Simulation summary

Task: estimate the r2SCAN result for a dilute N solute in Ti5Si2C3 [R-3m].
Answer: ΔH_sol(N on C site) -2.91 eV, heat of solution of nitrogen on the carbon sublattice at the solubility limit 0.10 eV and misfit volume of substitutional nitrogen on the carbon sublattice -2.2 Å3

Q: What does r2SCAN give for an isolated N impurity in Ti2NbC2 [No. 15]?
A: The ΔH_sol(N on C site) is -3.59 eV, the heat of solution of nitrogen on the carbon sublattice at the solubility limit is 0.36 eV and the misfit volume of substitutional nitrogen on the carbon sublattice is -1.6 Å3.